Calculated properties

According to DFT-PBEsol, Sc3AlN4 in P21/m has a formation energy of -1.85 eV/atom. According to MACE-MPA-0 (machine-learned potential), scandium indium oxide (Sc3InO6) in R3, #146 has a formation energy of -3.18 eV/atom. According to SCAN, ordered Ti0.5Hf0.5Si in Pmmm, #47 has a formation energy of -0.47 eV/atom. At the DFT (LDA) level, HfAlN in P31m (remark: doubtful: it includes the strain energy of another functional's geometry) shows a formation energy of -0.88 eV/atom. According to PBE+U, MnAsO2F2 in C2/c, #15 has a formation energy of -2.20 eV/atom. According to DFT (LDA), lanthanum iron telluride (LaFeTe3) in Pm-3m, #221 (remark: doubtful) has a formation energy of -0.46 eV/atom. At the DFT-PBE level, Al2TaSbO8 in P2, #3 shows a formation energy of -2.39 eV/atom. According to MACE-MPA-0 (machine-learned potential), tungsten chromium antimonide (WCrSb2) in P-6m2, #187 (remark: not the ground state; doubtful: it relaxed to a cell whose proportions differ from the given one's by over 8%) has a formation energy of 0.48 eV/atom.